Formula	Space group	Theory	Result
ordered K1.5Rb0.5NaIrBr6	Cm	DFT (PBEsol)	density ρ 4.106 g cm⁻³; average nearest-neighbor distance 2.706 Å; unit cell dimension a 18.90 Å; lattice parameter b 7.258 Å; c 12.56 Å; lattice parameter β (conventional cell) 131.6 °
MgPbP2	I-42d	hybrid DFT (HSE06)	density ρ 4.649 g cm⁻³; average nearest-neighbor distance 2.559 Å; unit cell dimension a 5.952 Å; c 11.84 Å; Pb–neighbour distance averaged over the 4 closest atoms 2.599 Å
HfTaFe2Ga10	I4/mmm	DFT (r2SCAN)	density ρ 8.995 g cm⁻³; average nearest-neighbor distance 2.526 Å; unit cell dimension a 5.742 Å; c 13.09 Å; Ta–neighbour distance averaged over the 12 closest atoms 2.840 Å; Hf–neighbour distance averaged over the 12 closest atoms 2.862 Å
Ta3Mo13	Pm-3m	DFT (r2SCAN)	density ρ 11.62 g cm⁻³; average nearest-neighbor distance 2.740 Å; unit cell dimension a 6.347 Å; Ta–neighbour distance averaged over the 8 closest atoms 2.754 Å
ordered As2Sb2Te0.5Se2.5	P2/m	rVV10	density ρ 5.688 g cm⁻³; average nearest-neighbor distance 2.821 Å; unit cell dimension a 7.036 Å; lattice parameter b 4.080 Å; c 13.53 Å; lattice parameter β (conventional cell) 100.3 °
Bi3SbS8	Cm	HSE06+D3	density ρ 5.767 g cm⁻³; average nearest-neighbor distance 2.383 Å; unit cell dimension a 15.65 Å; lattice parameter b 3.989 Å; c 11.56 Å; lattice parameter β (conventional cell) 126.6 °
ordered In1.5Ga0.5B2As3Sb	P1	DFT (r2SCAN)	density ρ 5.718 g cm⁻³; average nearest-neighbor distance 2.242 Å; unit cell dimension a 6.698 Å; lattice parameter b 7.604 Å; c 7.899 Å; In–neighbour distance averaged over the 4 closest atoms 2.628 Å
CaMgO6	C2	hybrid DFT (HSE06)	density ρ 3.099 g cm⁻³; average nearest-neighbor distance 1.626 Å; Ca–neighbour distance averaged over the 12 closest atoms 2.605 Å; Mg–neighbour distance averaged over the 12 closest atoms 2.473 Å
TaTe4Cl	C2/c	rev-vdW-DF2	density ρ 6.878 g cm⁻³; average nearest-neighbor distance 2.849 Å; unit cell dimension a 8.671 Å; lattice parameter b 13.01 Å; c 6.680 Å; lattice parameter β (conventional cell) 111.3 °
La3Ga6SiGe5	R3	DFT (r2SCAN)	density ρ 5.997 g cm⁻³; average nearest-neighbor distance 2.654 Å; unit cell dimension a 7.591 Å; c 20.41 Å; Ge–neighbour distance averaged over the 4 closest atoms 2.578 Å; Si–neighbour distance averaged over the 4 closest atoms 2.523 Å
ordered Zr0.5Ti0.5Ag4	C2/m	DFT (r2SCAN)	density ρ 9.474 g cm⁻³; average nearest-neighbor distance 2.861 Å; unit cell dimension a 5.108 Å; lattice parameter b 14.50 Å; c 5.103 Å; lattice parameter β (conventional cell) 111.7 °
TaW2S4Te2	Cm	r2SCAN+D3(BJ)	density ρ 8.190 g cm⁻³; average nearest-neighbor distance 2.478 Å; unit cell dimension a 13.14 Å; lattice parameter b 3.348 Å; c 10.17 Å; lattice parameter β (conventional cell) 122.4 °
CsNa2TaSe4	I-42m	DFT (PBEsol)	density ρ 4.340 g cm⁻³; average nearest-neighbor distance 2.681 Å; unit cell dimension a 7.556 Å; c 9.057 Å; average distance from Se to the nearest atom 2.400 Å
Sb7PS12	Pm	r2SCAN+D3(BJ)	density ρ 4.386 g cm⁻³; average nearest-neighbor distance 2.455 Å; unit cell dimension a 11.20 Å; lattice parameter b 3.772 Å; c 11.37 Å; lattice parameter β (conventional cell) 90.33 °
Cu2Pt2NiAl5	Amm2	DFT (r2SCAN)	density ρ 8.829 g cm⁻³; average nearest-neighbor distance 2.553 Å; unit cell dimension a 3.203 Å; lattice parameter b 4.077 Å; c 20.48 Å; Cu–neighbour distance averaged over the 8 closest atoms 2.590 Å
ZnCuO2	P4/mmm	DFT (PBEsol)	density ρ 7.076 g cm⁻³; average nearest-neighbor distance 2.108 Å; Zn–neighbour distance averaged over the 6 closest atoms 2.114 Å; Cu–neighbour distance averaged over the 6 closest atoms 2.114 Å
Cs2RbAg3As2	R-3m	hybrid DFT (HSE06)	density ρ 5.098 g cm⁻³; average nearest-neighbor distance 3.001 Å; unit cell dimension a 6.502 Å; c 22.02 Å; Cs–neighbour distance averaged over the 14 closest atoms 3.873 Å; Rb–neighbour distance averaged over the 14 closest atoms 4.126 Å
Ir3TeS	R3	DFT (r2SCAN)	density ρ 13.64 g cm⁻³; average nearest-neighbor distance 2.433 Å; Te–neighbour distance averaged over the 6 closest atoms 2.631 Å; S–neighbour distance averaged over the 6 closest atoms 2.430 Å
ordered Sr0.5Ca0.5Ag2Al2	Imma	DFT (r2SCAN)	density ρ 5.194 g cm⁻³; average nearest-neighbor distance 2.764 Å; Sr–neighbour distance averaged over the 16 closest atoms 3.465 Å; Ca–neighbour distance averaged over the 16 closest atoms 3.435 Å
ordered Sr0.5Ca2.5IrO6	P1	DFT (r2SCAN)	density ρ 5.019 g cm⁻³; average nearest-neighbor distance 2.062 Å; unit cell dimension a 6.584 Å; lattice parameter b 6.592 Å; c 6.601 Å; Ca–neighbour distance averaged over the 6 closest atoms 2.361 Å
LiZn7Ag6	Amm2	DFT (r2SCAN)	density ρ 8.658 g cm⁻³; average nearest-neighbor distance 2.683 Å; unit cell dimension a 4.420 Å; lattice parameter b 4.419 Å; c 21.84 Å; Li–neighbour distance averaged over the 14 closest atoms 2.851 Å
ordered Zr2.5Ti0.5Pt2Ni	Pm	DFT (PBEsol)	density ρ 11.14 g cm⁻³; average nearest-neighbor distance 2.672 Å; unit cell dimension a 5.296 Å; lattice parameter b 4.223 Å; c 9.420 Å; lattice parameter β (conventional cell) 97.41 °
LaPd3Sn	Imma	DFT (PBEsol)	density ρ 9.551 g cm⁻³; average nearest-neighbor distance 2.695 Å; unit cell dimension a 5.587 Å; lattice parameter b 7.960 Å; c 9.020 Å; Sn–neighbour distance averaged over the 6 closest atoms 2.673 Å
La4Co2PdAuC2	I4/mmm	DFT (r2SCAN)	density ρ 8.048 g cm⁻³; average nearest-neighbor distance 2.437 Å; unit cell dimension a 7.562 Å; c 7.222 Å; Pd–neighbour distance averaged over the 22 closest atoms 3.713 Å; Au–neighbour distance averaged over the 22 closest atoms 3.713 Å